DFT results

r²SCAN run on tetragonal NbCu [P4/mmm, No. 123] finished: E_form = 0.08 eV atom⁻¹